Computed values

RPBE ΔSCF on r²SCAN+rVV10 geometries predicts that a surface Ru atom (bonded to H, 6 Al and 4 Ru; level with the adsorbate-free surface's top heavy atom; one of 4 alike) beside reacted Si2H6 (split into 2 × SiH (on Ru) and 4 × H (on Ru)) on bare (110) face of RuAl (coverage 1.00 per nm²) (remark: its lab check passed, but had no case like this; its calibration, in a metal, may not carry over; other products may be lower) has a Ru 3d5/2 binding energy (referenced to the Fermi level, calibrated to one measured line) of 278.67 eV.
r²SCAN on r²SCAN+rVV10 geometries predicts that a surface O atom (bonded to Ir, and to Ta of the adsorbate; 0.8 Å above the adsorbate-free surface's top heavy atom) beside reacted TaCl5 (split into Cl4Ta (on Ir and O) and Cl (on Ir)) on Ir(111), with a quarter layer of O in fcc hollows (2×2) (coverage 0.98 per nm²) (remark: other products may be lower) has a ground-state q_Bader(O) of -0.91 e and an atoms-in-molecules (AIM) charge on O with the core vacancy present and its charge counted of -0.63 e.
LDA predicts that La-substituted wurtzite Al0.75Sc0.25N (12.5% cation-site substitution) (stress-free, one quasi-random Al30Sc12La6N48 cell, lowest unconstrained path found for polarization reversal in 48 formula units) (remark: not checked against measurements) has an energy barrier to polarisation reversal, ΔEb of 43.5 meV per formula unit.
transition-state theory on HSE06-D3(BJ)//r²SCAN+rVV10 predicts that the reaction O-[C5H13O2Si]* + Hf(OtBu)4 → O-Hf(OtBu)3* + [C5H13O2Si]OtBu* (Hf(OtBu)4 = tetrakis(tert-butoxo)hafnium) at a full inhibitor layer of trimethoxy(propyl)silane (bound by Si(nPr)(OMe)3 + H* → SiC5H13O2* + CH4O; 2.5 per nm²) on a-HfO2 slab with 6.7 surface OH per nm² (1.19 nm² cell, gas at 10 Pa) (remark: not checked against measurements; a higher saddle may lie on the way; an unconfirmed saddle; crowded by its periodic images; one patch of a glass that a learned potential made; other bonds change too; the product can fall back, so it assumes a further step that takes 1 s; with estimated vibrations) has a log10 of the net turnover frequency in s⁻¹ at 150 °C, neglecting competing reactions of -38.7, a log10 of the net turnover frequency in s⁻¹ at 250 °C, neglecting competing reactions of -35.3 and a log10 of the net turnover frequency in s⁻¹ at 350 °C, neglecting competing reactions of -33.0.
LDA on rescaled PBEsol geometries predicts that the (354) face of Rh (#225) (unreconstructed, vicinal to (111)) (remark: not checked against measurements) has a specific surface energy of 2.94 J/m^2.
r²SCAN with semicore states predicts that an O atom (bonded to 1 In, 2 Ga and 1 Zn at 1.89 to 2.24 Å) in amorphous In-Ga-Zn oxide (In:Ga:Zn = 3:2:1) (defect-free, quenched sample 2) (remark: such values missed their lab check; a learned potential made the glass) has a C_Q (e²qQ/h) of ¹⁷O of -1.85 MHz.
r²SCAN gives tetragonal P42/nmc ZrO2 with Ti substituting 6.25% of the cations (clamped to the polar phase's (111) plane at -3% biaxial strain, in its own lowest orientation, one quasi-random Zr30Ti2O64 cell) (remark: not checked against measurements; the tetragonal cell is distorted, and is tetragonal only on average) a minimum pseudocubic lattice parameter of 5.102 angstrom, an intermediate axis length of the pseudocubic unit cell of 5.112 angstrom and a max(apc, bpc, cpc) of 5.336 angstrom.
r²SCAN predicts that an O atom (bonded to 2 Ga and 1 Zn; 2.93 Å from the defect) at an O vacancy holding one H (charge +1; as H on metal; the missing O was bonded to 2 Ga and 1 Zn; nearest metals Ga at 1.8 Å, Ga at 1.9 Å, Zn at 2.6 Å, Zn at 3.0 Å and Zn at 3.2 Å) in a-InGaZnO4 at a low density of 5.24 g/cm³ (remark: such values missed their lab check; a learned potential made the glass) has a C_Q (e²qQ/h) of ¹⁷O of 5.07 MHz and a η (EFG) of 0.77.